Calculated properties

monoclinic CdPb5S8Sn2 in Cm, #8; LDA; directional harmonic mean hole mass ⟨1/m_h*⟩⁻¹: 0.251 m_e
trigonal HfO6ScTa in P-31c, #163; SevenNet-0 (machine-learned potential); elastic tensor component C44: 74.13 GPa; VRH Poisson's ratio: 0.295; polycrystalline longitudinal sound velocity: 5.765 km/s; polycrystalline shear wave velocity: 3.107 km/s; Debye temperature from elastic constants: 447.2 K
Ga2Ti2O7 in C2/m; SCAN+rVV10; cell volume per atom: 11.9 Å3/atom
monoclinic Au2CdGeS3Te in Cm, #8; r²SCAN; formation energy per atom: -0.24 eV atom⁻¹
In4BiS3 in I4/mmm, at 3 GPa; r²SCAN; relative volume change: -4.516 %
rhombohedral CaCl6GeIn2 in R3, #146; AM05; cell volume per atom: 29.3 Å3/atom
MoIr2Co in Cmcm, +0.75% biaxial strain in the (001) plane; r²SCAN; cell volume per atom: 13.6 Å3/atom
tetragonal AlLaZn3 in I4mm, #107, under uniaxial strain of -0.8% in the [110] direction; HSE06; calculated band gap E_g: 0.00 eV
rhombohedral CdCl2 in R-3m, #166; optB88-vdW; compression modulus: 24 GPa
KInS2 in Pna21; PET-OMat-S (machine-learned potential); compression modulus: 21 GPa
orthorhombic Ag2GeMgSe4 in Fmm2, #42; r²SCAN; theoretical density: 5.049 g/cc; nearest-neighbor distance averaged over all atoms: 2.475 Å
tetragonal Ca3CuN2O in P4/mmm, #123, under uniaxial strain of +1% in the [001] direction; HSE06; calculated band gap E_g: 0.00 eV
rhombohedral CdPd6 in R-3, #148; HSE06; DOS within ~0.2 eV of E_F: 0.687 states/eV per atom
monoclinic Al2Mg3P4 in C2/c, #15; r²SCAN; cell volume per atom: 19.8 Å3/atom
monoclinic ordered Cd0.25Zn0.75S0.75Se0.25 in Cm, #8, fixed MgZn3S3Se cell; HSE06; calculated band gap E_g: 2.74 eV
orthorhombic GaO8Pb4Ta in Cmmm, #65; HSE06+BSE; optical reflectance for 589 nm light: 24.68 %; n at 589 nm: 2.974
orthorhombic Ca3N3Nb in Cmcm, #63; vdW-DF-cx; average electron effective mass: 0.74 m_e
tetragonal Ni2WZn3 in P4/mmm, #123; GGA-PBEsol; cell volume per atom: 12.5 Å3/atom
orthorhombic AuRhSb2Ta12 in Pmm2, #25, under biaxial strain of +0.8% in the (001) plane; GGA-PBEsol; DOS within ~0.4 eV of E_F: 0.835 states/eV per atom; energy difference ΔE with respect to the unstrained lattice: 3.125 meV atom⁻¹; ⟨σ_∥⟩ (tension positive): 3.450 GPa
monoclinic C6H7N3O3 in P2_1/c, #14; r²SCAN+D3(BJ); calculated band gap E_g: 3.38 eV
tetragonal CuGe4Ir8Li3 in I4/mmm, #139; optB88-vdW; DOS within ~0.4 eV of E_F: 0.319 states/eV per atom
orthorhombic Co2Ga2IrMn2Pd in Pmmm, #47; PBEsol+DMFT; largest paramagnetic-state d-shell local moment at long times: 3.716 Bohr magnetons; highest instantaneous on-site magnetic moment of the d electrons: 3.847 Bohr magnetons
tetragonal In2RhV5 in P-4m2, #115; GGA-PBEsol (remark: doubtful: two programs disagree under PBEsol); n at 589 nm: 3.185; extinction coefficient at 589 nm: 3.864; extinction coefficient at 193 nm: 1.969
tetragonal Fe4IrRhSi2 in P-4m2, #115; GGA-PBEsol; calculated band gap E_g: 0.00 eV